Computed values

At the GGA-PBEsol level, the (11-20) surface of NiP2O6 (P-31m) (6.7 Å film) (remark: not the ground state) shows a VBM depth below vacuum of 6.96 eV.